DFT results

Crystal; System; Method; Remark; Thermochemical reaction threshold ΔE(0 K) [eV]
gas-phase dissociative ionization e⁻ + SnCl2(SMe2) → SnCl2⁺ + Me2S + 2 e⁻; -; B2GP-PLYP-D3(BJ)//ωB97X-D3(BJ); not checked against measurements; 10.89
ion-pair production in the gas phase (e + AlH3(OH2) → AlH2(OH2)⁺ + H⁻ + e); -; PBE0-D3(BJ)//ωB97X-D3(BJ); not checked against measurements; 8.64
the gas-phase dissociative electron attachment e⁻ + n-C3F7I → n-C3F7⁻ + I; parent molecule: heptafluoro-1-iodopropane; PBE0-D3(BJ)//ωB97X-D3(BJ); not checked against measurements; 0.37
gas-phase dissociative electron attachment e⁻ + InMe2(SiH3) → InMe(SiH3) + CH3⁻; -; ωB97M-V//ωB97X-D3(BJ); not checked against measurements; 2.64
the gas-phase ion-pair formation e⁻ + SnCl(NH2)2 → SnCl(NH2)⁺ + NH2⁻ + e⁻; -; CCSD(T)//ωB97X-D3(BJ); not checked against measurements; 9.53
gas-phase dissociative ionization e⁻ + iPrOH → (CH3)2COH + H⁺ + 2 e⁻; parent molecule: isopropanol; PBE0-D3(BJ)//ωB97X-D3(BJ); -; 17.38
gas-phase dissociative ionization e⁻ + La(SMe)3 → La(SMe)2 + SMe⁺ + 2 e⁻; -; ωB97M-V//ωB97X-D3(BJ); not checked against measurements; 13.10
appearance of I⁺ from gaseous CH2I2 under electron impact (co-products: CH2I + 2 e⁻); -; CCSD(T)//ωB97X-D3(BJ); -; 12.36
reaction Si2H5Cl(g) + e⁻ → Si2H5⁻(g) + Cl(g); parent molecule: chlorodisilane; CCSD(T)//ωB97X-D3(BJ); not checked against measurements; 2.67
gas-phase dissociative ionization e⁻ + AgCl(CNMe) → AgCl + CNMe⁺ + 2 e⁻; CNMe: methyl isocyanide; r2SCAN-D4//ωB97X-D3(BJ); not checked against measurements; 12.93
the gas-phase dissociative electron attachment e⁻ + TiCl2Br2 → TiClBr2 + Cl⁻; -; B2GP-PLYP-D3(BJ)//ωB97X-D3(BJ); not checked against measurements; 0.58
gas-phase dissociative ionization e⁻ + Hf(NMe2)2(OiPr) → Hf(NMe2)2⁺ + OiPr + 2 e⁻; -; B2GP-PLYP-D3(BJ)//ωB97X-D3(BJ); not checked against measurements; 10.84